Computed values

Zr3Se4Te2 in P3m1, trigonal was studied in r²SCAN+D3(BJ) (remark: without LO-TO splitting), where its maximum zone-center phonon frequency (no LO-TO splitting) equals 254 1/cm.
Within r²SCAN+D3(BJ), AuBiOSe in P4/nmm, tetragonal (on the lattice of AgBiOSe) is found to have a mean nearest-neighbour (NN) spacing of 2.571 Å and a mean distance d_avg of the 8 nearest atoms from the Au site of 2.806 Å.
Mn3Fe5 in R32, rhombohedral was studied in MEAM (force field), where its mean atomic volume equals 12.2 A^3/atom.
LiRuBr4 in I-4, tetragonal was studied in SevenNet-0 (machine-learned potential), where its bulk elastic modulus equals 10 GPa.
TlGaCl2F4 in C2/m, monoclinic was studied in PET-MAD-S 1.6 (machine-learned potential), where its formation energy per atom equals -1.95 eV/atom.
magnesium metasilicate post-perovskite in Cmcm, orthorhombic was studied in DFT-HSE06, where its lowest ω_opt(Γ) (< 0 if imaginary) equals 200.9 1/cm.
Within HSE06+D3, HfZrS3Se in Pm (+2% uniaxial strain along [001], other dimensions held) is found to have a lowest ω_opt(Γ) (< 0 if imaginary) of 61.22 1/cm.
Al6BP7 in R3m, rhombohedral was studied in optB86b-vdW (remark: doubtful: it includes the strain energy of another functional's geometry), where its formation energy per atom equals -0.50 eV/atom.
ScZrSi2As2 in P4mm, tetragonal was studied in HSE12s, where its electronic density of states near the Fermi level (within about 0.4 eV) equals 0.413 states/eV per atom.
Within DFT-HSE06, CsNdO2 in R-3m is found to have a net magnetization of 0.75 μB per atom.
Within DFT-HSE06, BaSrCa4P4 in C2/m, monoclinic is found to have a highest zone-center phonon frequency of the computed cell of 270.4 1/cm and a mixing enthalpy with respect to P-3m1 BaCa2P2 and P-3m1 SrCa2P2 of 5.589 meV atom⁻¹.
Within DFT-HSE06, NbRu2Cu in Fm-3m is found to have an electronic density of states near the Fermi level (within about 0.2 eV) of 0.988 states/eV per atom, an average band velocity magnitude at EF of 3.477 10⁵ m/s, a modulus of rigidity (Hill average) of 76.11 GPa, a Young's modulus E in the Hill approximation of 206.6 GPa, an elastic stiffness constant C11 of 303.4 GPa and an elastic stiffness constant C12 of 210.4 GPa.
SrPb3S4 in Pm-3m was studied in DFT-PBEsol, where its ρ equals 6.708 g/cm^3, its mean nearest-neighbour (NN) spacing equals 2.959 Å, its a-axis lattice constant equals 5.918 Å, its average nearest-neighbor distance around Pb (CN = 6) equals 2.959 Å and its average nearest-neighbor distance around Sr (CN = 6) equals 2.959 Å.
Within LAK, Y2PdZnAl4 in Amm2, orthorhombic (remark: doubtful: it includes the strain energy of another functional's geometry) is found to have a formation energy per atom of -0.60 eV/atom.
CsIrSe2 in P63/mmc was studied in DFT (LDA), where its lowest ω_opt(Γ) (< 0 if imaginary) equals 35.62 1/cm.
Within DFT-PBEsol, Y2InS in R-3m, rhombohedral (remark: doubtful) is found to have an average band velocity magnitude at EF of 4.533 10⁵ m/s.
AuAlS2 in I-42d was studied in MACE-MPA-0+D3(BJ) (machine-learned potential) (remark: doubtful: it relaxed to a cell whose proportions differ from the given one's by over 8%), where its formation energy per atom equals -0.65 eV/atom.
Hf2Ge2SeS in P4mm was studied in rev-vdW-DF2, where its mean atomic volume equals 18.4 A^3/atom.
InAsS in P21/m (+2.4% uniaxial strain along [100]) was studied in r²SCAN+SOC, where its mean atomic volume equals 22.6 A^3/atom.
Within MS-PBEl, Hf3Si2 in P4/mbm, tetragonal (-1% biaxial strain in the (001) plane) is found to have a mean atomic volume of 17.6 A^3/atom.
Measurements on SiC (4H, P63mc) find a thermal conductivity of 4.9 W/(cm K) (298 K, high purity). SiC in Imm2 was studied in DFT-PBEsol, where its lowest ω_opt(Γ) (< 0 if imaginary) equals 302.4 1/cm, its mean phonon thermal conductivity κph at a temperature of 300 K equals 243.8 W m⁻¹ K⁻¹ and its mean κ_lat of the monoisotopic crystal at T = 300 K equals 262.8 W m⁻¹ K⁻¹.
Mg3Se2Te in Imm2, orthorhombic was studied in DFT-r2SCAN, where its formation energy per atom equals -1.32 eV/atom.
Cd3Hg2STe4 in Imm2, orthorhombic was studied in DFT-PBEsol, where its formation energy per atom equals -0.32 eV/atom.
Within DFT-HSE06, Cs3NaS in Pm-3m, cubic (on the lattice of Cs3NaSe) is found to have a calculated Eg (direct) of 0.914 eV.
Ca4S3Se in P4/mmm, tetragonal (at 1.5 GPa) was studied in HISS, where its mean atomic volume equals 23.3 A^3/atom.
AlCoCuNi in Pmmm was studied in DFT-HSE06 (remark: doubtful; without LO-TO splitting), where its maximum zone-center phonon frequency (no LO-TO splitting) equals 326 1/cm.
Cu2Sc2STe3 in C2, monoclinic (+0.5% biaxial strain in the (100) plane) was studied in DFT-HSE06, where its mean atomic volume equals 23.7 A^3/atom.
Li2AgAsS4 in I-42m, tetragonal was studied in r²SCAN+D4, where its static dielectric constant equals 7.6.
Ta3Mn3Ir3Al2Tl in Imm2, orthorhombic (-0.75% biaxial strain in the (001) plane) was studied in DFT-r2SCAN, where its strain energy per atom equals 2.039 meV atom⁻¹ and its average of the two in-plane principal stresses (tension taken as positive) equals -2.987 GPa.
BaAgGa3 in I4mm was studied in DFT-PBEsol, where its ρλ figure of merit for c-axis transport equals 20.84 10⁻¹⁶ Ω m², its VRH Poisson's ratio equals 0.289, its polycrystalline longitudinal sound velocity equals 3.728 km/s, its shear sound speed (polycrystalline) equals 2.031 km/s and its ΘD (elastic) equals 239.8 K.
Within HSE12, MgCd3O4 in P-43m, cubic (+0.75% uniaxial strain along [110]) (remark: without LO-TO splitting) is found to have a maximum zone-center phonon frequency (no LO-TO splitting) of 511 1/cm.
KMgRhCl6 in P312, trigonal (on the lattice of RbMgRhCl6) was studied in DFT-r2SCAN, where its mean nearest-neighbour (NN) spacing equals 2.479 Å and its mean distance d_avg of the 6 nearest atoms from the K site equals 3.271 Å.